Compound & Space group & System & Theory & Workfunction [eV] \\
\hline
NdOs4P12 skutterudite & - & (211) surface, terminated by P over P, P and Os2P2 & r²SCAN & 4.77 \\
Sr3Ir4In4 & #217 & (100) surface, terminated by a half-occupied layer of Sr over 2 Ir & r²SCAN & 2.51 \\